First-principles data

We ran DFT-r2SCAN on tetragonal Mg2Co5GaSi2 (P4/mbm) and found that its plasma frequency is 2.19 eV, its rms Fermi velocity is 2.70 ×10⁵ m/s, its resistivity times mean free path is 31.1 ×10⁻¹⁶ Ω m², its lowest plasma frequency is 1.72 eV, its highest plasma frequency is 2.92 eV and its resistivity times mean free path along best axis is 17.9 ×10⁻¹⁶ Ω m². We ran DFT-r2SCAN on In5Sb (Cmmm) and found that its plasma frequency is 7.27 eV, its rms Fermi velocity is 10.6 ×10⁵ m/s, its resistivity times mean free path is 10.5 ×10⁻¹⁶ Ω m², its lowest plasma frequency is 5.96 eV, its highest plasma frequency is 8.11 eV and its resistivity times mean free path along best axis is 8.61 ×10⁻¹⁶ Ω m². We ran DFT-r2SCAN on cubic Mg4Ir7P6 (Im-3m) and found that its plasma frequency is 2.64 eV, its rms Fermi velocity is 3.98 ×10⁵ m/s and its resistivity times mean free path is 30.8 ×10⁻¹⁶ Ω m². When triclinic ordered Mg0.25Zn1.75Rh (P-1) is calculated with DFT-r2SCAN, the plasma frequency is 3.46 eV, the rms Fermi velocity is 4.61 ×10⁵ m/s, the resistivity times mean free path is 20.2 ×10⁻¹⁶ Ω m², the lowest plasma frequency is 3.18 eV, the highest plasma frequency is 3.69 eV and the resistivity times mean free path along best axis is 18.7 ×10⁻¹⁶ Ω m². When V3C2As (P63/mmc) is calculated with DFT-r2SCAN, the plasma frequency is 4.39 eV, the rms Fermi velocity is 3.49 ×10⁵ m/s, the resistivity times mean free path is 9.93 ×10⁻¹⁶ Ω m², the lowest plasma frequency is 4.13 eV, the highest plasma frequency is 4.52 eV and the resistivity times mean free path along best axis is 8.91 ×10⁻¹⁶ Ω m². We ran r²SCAN+U on monoclinic EuCu(SeO3)2 (C2/c) and found that its plasma frequency is 0.55 eV, its rms Fermi velocity is 0.44 ×10⁵ m/s, its resistivity times mean free path is 92.2 ×10⁻¹⁶ Ω m², its lowest plasma frequency is 0.18 eV, its highest plasma frequency is 0.86 eV and its resistivity times mean free path along best axis is 42.2 ×10⁻¹⁶ Ω m². When cubic NiIrZnGa (F-43m) is calculated with DFT-r2SCAN, the plasma frequency is 5.93 eV, the rms Fermi velocity is 6.23 ×10⁵ m/s, the resistivity times mean free path is 10.4 ×10⁻¹⁶ Ω m² and the spin polarisation of current is 13 %. We ran DFT-r2SCAN on tetragonal ScTiAu4 (P4/mmm) and found that its plasma frequency is 2.86 eV, its rms Fermi velocity is 4.19 ×10⁵ m/s, its resistivity times mean free path is 27.8 ×10⁻¹⁶ Ω m², its lowest plasma frequency is 1.15 eV, its highest plasma frequency is 3.41 eV and its resistivity times mean free path along best axis is 19.9 ×10⁻¹⁶ Ω m². We ran DFT-r2SCAN on tetragonal Ti2Fe5AlB2 (P4/mbm) and found that its plasma frequency is 3.13 eV, its rms Fermi velocity is 2.64 ×10⁵ m/s, its resistivity times mean free path is 16.1 ×10⁻¹⁶ Ω m², its lowest plasma frequency is 1.61 eV, its highest plasma frequency is 4.91 eV and its resistivity times mean free path along best axis is 7.18 ×10⁻¹⁶ Ω m². We ran DFT-r2SCAN on La2Au3InGe4 (P-4m2) and found that its plasma frequency is 3.09 eV, its rms Fermi velocity is 5.18 ×10⁵ m/s, its resistivity times mean free path is 30.1 ×10⁻¹⁶ Ω m², its lowest plasma frequency is 2.09 eV, its highest plasma frequency is 3.48 eV and its resistivity times mean free path along best axis is 24.6 ×10⁻¹⁶ Ω m². When tetragonal CrMnRh2 (P4/mmm) is calculated with DFT-r2SCAN, the plasma frequency is 5.55 eV, the rms Fermi velocity is 3.84 ×10⁵ m/s, the resistivity times mean free path is 6.75 ×10⁻¹⁶ Ω m², the lowest plasma frequency is 5.51 eV, the highest plasma frequency is 5.58 eV and the resistivity times mean free path along best axis is 6.62 ×10⁻¹⁶ Ω m². When monoclinic Sc2Rh3O8 (C2/m) is calculated with DFT-r2SCAN, the plasma frequency is 0.85 eV, the rms Fermi velocity is 1.06 ×10⁵ m/s, the resistivity times mean free path is 78.9 ×10⁻¹⁶ Ω m², the lowest plasma frequency is 0.55 eV, the highest plasma frequency is 1.05 eV and the resistivity times mean free path along best axis is 59.8 ×10⁻¹⁶ Ω m². We ran DFT-r2SCAN on orthorhombic Sc2ZnN (Cmcm) and found that its plasma frequency is 2.88 eV, its rms Fermi velocity is 3.26 ×10⁵ m/s, its resistivity times mean free path is 21.1 ×10⁻¹⁶ Ω m², its lowest plasma frequency is 1.35 eV, its highest plasma frequency is 4.28 eV and its resistivity times mean free path along best axis is 10.1 ×10⁻¹⁶ Ω m². When orthorhombic Ti6MnIr5 (Cmmm) is calculated with DFT-r2SCAN, the plasma frequency is 4.51 eV, the rms Fermi velocity is 3.95 ×10⁵ m/s, the resistivity times mean free path is 10.5 ×10⁻¹⁶ Ω m², the lowest plasma frequency is 3.49 eV, the highest plasma frequency is 5.99 eV and the resistivity times mean free path along best axis is 6.03 ×10⁻¹⁶ Ω m². We ran DFT-r2SCAN on monoclinic NbRh6Pt2 (C2/m) and found that its plasma frequency is 4.29 eV, its rms Fermi velocity is 3.19 ×10⁵ m/s, its resistivity times mean free path is 9.51 ×10⁻¹⁶ Ω m², its lowest plasma frequency is 4.09 eV, its highest plasma frequency is 4.40 eV and its resistivity times mean free path along best axis is 8.94 ×10⁻¹⁶ Ω m². When monoclinic BaCu2Sn2 (C2/m) is calculated with DFT-r2SCAN, the plasma frequency is 3.87 eV, the rms Fermi velocity is 5.79 ×10⁵ m/s, the resistivity times mean free path is 20.7 ×10⁻¹⁶ Ω m², the lowest plasma frequency is 3.35 eV, the highest plasma frequency is 4.20 eV and the resistivity times mean free path along best axis is 18.1 ×10⁻¹⁶ Ω m². When Ba2Au3In4Ge (P-4m2) is calculated with DFT-r2SCAN, the plasma frequency is 3.71 eV, the rms Fermi velocity is 4.95 ×10⁵ m/s, the resistivity times mean free path is 19.0 ×10⁻¹⁶ Ω m², the lowest plasma frequency is 2.12 eV, the highest plasma frequency is 4.28 eV and the resistivity times mean free path along best axis is 14.6 ×10⁻¹⁶ Ω m². We ran DFT-r2SCAN on Sr2IrAl3 (P63/mmc) and found that its plasma frequency is 3.18 eV, its rms Fermi velocity is 4.06 ×10⁵ m/s, its resistivity times mean free path is 20.9 ×10⁻¹⁶ Ω m², its lowest plasma frequency is 2.66 eV, its highest plasma frequency is 3.40 eV and its resistivity times mean free path along best axis is 18.1 ×10⁻¹⁶ Ω m². When cubic HfPdCu4 (F-43m) is calculated with DFT-r2SCAN, the plasma frequency is 3.08 eV, the rms Fermi velocity is 3.92 ×10⁵ m/s and the resistivity times mean free path is 23.3 ×10⁻¹⁶ Ω m². We ran DFT-r2SCAN on Sc2RuGa3 (R-3m) and found that its plasma frequency is 4.01 eV, its rms Fermi velocity is 4.12 ×10⁵ m/s, its resistivity times mean free path is 13.3 ×10⁻¹⁶ Ω m², its lowest plasma frequency is 3.62 eV, its highest plasma frequency is 4.19 eV and its resistivity times mean free path along best axis is 12.6 ×10⁻¹⁶ Ω m². When monoclinic Y4RuPt (C2/c) is calculated with DFT-r2SCAN, the plasma frequency is 2.06 eV, the rms Fermi velocity is 2.09 ×10⁵ m/s, the resistivity times mean free path is 27.0 ×10⁻¹⁶ Ω m², the lowest plasma frequency is 1.59 eV, the highest plasma frequency is 2.53 eV and the resistivity times mean free path along best axis is 18.9 ×10⁻¹⁶ Ω m². We ran DFT-r2SCAN on orthorhombic Sr4Pd5ZnP6 (Immm) and found that its plasma frequency is 2.93 eV, its rms Fermi velocity is 4.89 ×10⁵ m/s, its resistivity times mean free path is 29.7 ×10⁻¹⁶ Ω m², its lowest plasma frequency is 2.25 eV, its highest plasma frequency is 3.43 eV and its resistivity times mean free path along best axis is 22.3 ×10⁻¹⁶ Ω m². We ran DFT-r2SCAN on TiFe3 (Cmcm) and found that its plasma frequency is 4.65 eV, its rms Fermi velocity is 4.10 ×10⁵ m/s, its resistivity times mean free path is 10.4 ×10⁻¹⁶ Ω m², its lowest plasma frequency is 4.38 eV, its highest plasma frequency is 4.97 eV and its resistivity times mean free path along best axis is 9.20 ×10⁻¹⁶ Ω m². When Ti2NiRu (P4/mmm) is calculated with DFT-r2SCAN, the plasma frequency is 3.22 eV, the rms Fermi velocity is 3.26 ×10⁵ m/s, the resistivity times mean free path is 18.5 ×10⁻¹⁶ Ω m², the lowest plasma frequency is 2.91 eV, the highest plasma frequency is 3.77 eV and the resistivity times mean free path along best axis is 13.7 ×10⁻¹⁶ Ω m². We ran r²SCAN+rVV10 on monoclinic Ba3Au2As4 (C2/m) and found that its plasma frequency is 1.57 eV, its rms Fermi velocity is 5.42 ×10⁵ m/s, its resistivity times mean free path is 121 ×10⁻¹⁶ Ω m², its lowest plasma frequency is 0.46 eV, its highest plasma frequency is 2.03 eV and its resistivity times mean free path along best axis is 75.1 ×10⁻¹⁶ Ω m². When hexagonal LiHoSn (P6_3mc) is calculated with DFT-r2SCAN, the plasma frequency is 1.84 eV, the rms Fermi velocity is 4.02 ×10⁵ m/s, the resistivity times mean free path is 62.8 ×10⁻¹⁶ Ω m², the lowest plasma frequency is 1.64 eV, the highest plasma frequency is 1.93 eV and the resistivity times mean free path along best axis is 59.6 ×10⁻¹⁶ Ω m². When monoclinic Ba6RhF (C2/m) is calculated with r²SCAN+rVV10, the plasma frequency is 2.03 eV, the rms Fermi velocity is 3.31 ×10⁵ m/s, the resistivity times mean free path is 41.6 ×10⁻¹⁶ Ω m², the lowest plasma frequency is 1.89 eV, the highest plasma frequency is 2.28 eV and the resistivity times mean free path along best axis is 33.9 ×10⁻¹⁶ Ω m². We ran DFT-r2SCAN on tetragonal V4GaAl4 (I4/mmm) and found that its plasma frequency is 2.91 eV, its rms Fermi velocity is 3.68 ×10⁵ m/s, its resistivity times mean free path is 22.9 ×10⁻¹⁶ Ω m², its lowest plasma frequency is 2.52 eV, its highest plasma frequency is 3.57 eV and its resistivity times mean free path along best axis is 15.5 ×10⁻¹⁶ Ω m². When tetragonal Sr2AgSn5 (I4mm) is calculated with DFT-r2SCAN, the plasma frequency is 4.24 eV, the rms Fermi velocity is 6.88 ×10⁵ m/s, the resistivity times mean free path is 20.1 ×10⁻¹⁶ Ω m², the lowest plasma frequency is 2.42 eV, the highest plasma frequency is 4.91 eV and the resistivity times mean free path along best axis is 15.4 ×10⁻¹⁶ Ω m². When hexagonal Ti2Mn3Ga (P6_3/mmc) is calculated with DFT-r2SCAN, the plasma frequency is 1.80 eV, the rms Fermi velocity is 1.46 ×10⁵ m/s, the resistivity times mean free path is 25.3 ×10⁻¹⁶ Ω m², the lowest plasma frequency is 1.57 eV, the highest plasma frequency is 1.90 eV and the resistivity times mean free path along best axis is 23.5 ×10⁻¹⁶ Ω m². When tetragonal Zr6AuIn (P4/mmm) is calculated with DFT-r2SCAN, the plasma frequency is 3.28 eV, the rms Fermi velocity is 3.24 ×10⁵ m/s, the resistivity times mean free path is 16.2 ×10⁻¹⁶ Ω m², the lowest plasma frequency is 3.01 eV, the highest plasma frequency is 3.41 eV and the resistivity times mean free path along best axis is 14.9 ×10⁻¹⁶ Ω m². We ran DFT-r2SCAN on tetragonal Mg5Pd4Ga (P4/mmm) and found that its plasma frequency is 6.35 eV, its rms Fermi velocity is 9.04 ×10⁵ m/s, its resistivity times mean free path is 11.7 ×10⁻¹⁶ Ω m², its lowest plasma frequency is 5.89 eV, its highest plasma frequency is 6.57 eV and its resistivity times mean free path along best axis is 10.5 ×10⁻¹⁶ Ω m².